Compound; Space group; Case; Functional; Remark; Top optical phonon [cm⁻¹]
PdNiZn2; Pmmm, orthorhombic; shear strain of +1.2% between the [100] and [001] directions; PET-OMat-S (machine-learned potential); without LO-TO splitting; 222
B2NAs; P-4m2, tetragonal; -; DFT (LDA); without LO-TO splitting; 850